Calculations on LiNbO3-type FeTiO$_{3}$ (ε$_{biax}$ = -0.5% in the (0001) plane) with GGA-PBE (remark: doubtful: the gap is so narrow that the bands may be crossed or inverted) yield a calculated E$_{gap}$ of 0.05 eV.